First-principles data

Calculations on N3Sr3Ta in Cmcm, no. 63 with HSE06 yield an electron effective mass of 0.75 m_e. Calculations on Pb4SnSe2Te3 in Cm with PBEsol (remark: doubtful: the gap is so narrow that the bands may be inverted) yield an electron effective mass of 0.11 m_e. With rev-vdW-DF2, we obtain for WMo2Se6 in Cm (remark: doubtful) an electron effective mass of 0.58 m_e. With HSEsol, we obtain for ILaTl in P-3m1, no. 164 an electron effective mass of 0.63 m_e. With SCAN+rVV10, we obtain for ordered Mg0.5Zn0.5Si0.5Ge0.5P2 in I-4, no. 82 an electron effective mass of 0.49 m_e. Calculations on Ca9Te2SeC9 in P-62m with PBEsol yield an electron effective mass of 1.15 m_e. Calculations on Al3As5B2 in Imm2, no. 44 with r2SCAN+D3(BJ)+SOC yield an electron effective mass of 0.31 m_e. With r2SCAN, we obtain for Cd2MgSTe2 in P3m1, no. 156 an electron effective mass of 0.17 m_e. Calculations on a two-dimensional (2D) nanosheet of AsP5 in Cm, no. 8 (2 layers) with r2SCAN+D3(BJ) yield an electron effective mass of 0.19 m_e. Calculations on CsRb2Mg12As9 in Cmmm with PBEsol yield an electron effective mass of 0.35 m_e. With r2SCAN, we obtain for Bi2Cs2Rb2Zn in R-3m, no. 166 an electron effective mass of 0.24 m_e. With r2SCAN, we obtain for LaBiO3 in P21/c an electron effective mass of 0.66 m_e. With r2SCAN+D3(BJ), we obtain for a sheet of TiSnPtS6 in R3 (1 layer) an electron effective mass of 0.97 m_e. With HISS, we obtain for a sheet of H2P2ZrO6 in P-3 (1 layer) an electron effective mass of 1.02 m_e. With r2SCAN, we obtain for Ca2ZnO3 in Immm an electron effective mass of 0.38 m_e. Calculations on CaClSTl in R3m, no. 160 with HSE06 yield an electron effective mass of 1.02 m_e. Calculations on Cs3KRb2S6 in Imm2 with r2SCAN yield an electron effective mass of 0.70 m_e. With GLLB-SC, we obtain for ordered Sn2.5Si0.5N4 in R-3m, no. 166 an electron effective mass of 0.16 m_e. Calculations on a two-dimensional (2D) nanosheet of InS6Sb3 in P21/m, no. 11 (1 layer) with LDA yield an electron effective mass of 0.37 m_e. Calculations on BiBrPo in P3m1, no. 156 with r2SCAN+D3(BJ) yield an electron effective mass of 0.14 m_e. Calculations on ordered RbI0.25Cl1.75 in Amm2, no. 38 with LDA (remark: doubtful) yield an electron effective mass of 1.08 m_e. With rVV10, we obtain for BiSbSnTe4 in P2/m, no. 10 (remark: doubtful: the gap is so narrow that the bands may be inverted) an electron effective mass of 0.10 m_e. Calculations on a two-dimensional (2D) nanosheet of molybdenum dichloride dioxide in Cc, no. 9 (2 layers) with r2SCAN+rVV10 yield an electron effective mass of 0.96 m_e. With r2SCAN, we obtain for ordered BeGe0.5Si0.5As2 in I-4, no. 82 an electron effective mass of 0.31 m_e. With r2SCAN, we obtain for ordered Ga0.5Al0.125In0.375As0.75Sb0.25 in Cm, no. 8 (remark: doubtful: the gap is so narrow that the bands may be inverted) an electron effective mass of 0.03 m_e. Calculations on ordered Mg0.2Zn0.8Se0.2Te0.3S0.5 in Pm, no. 6 with PBEsol yield an electron effective mass of 0.14 m_e. Calculations on Be3CdSe3Te3Zn2 in P31m, no. 157 with MS1 yield an electron effective mass of 0.17 m_e. With PBEsol, we obtain for hexagonal perovskite Ba5Nb4O15 an electron effective mass of 0.90 m_e.